Computed values

At the hybrid DFT (HSE06) level, Si on S's site in galena (PbS) in Fm-3m (remark: this charge state isn't settled) shows a shortest Si–S bond length, q = +2 of 2.17 angstrom and a distance of the Si atom from the lattice site, charge +2 of 0.92 angstrom.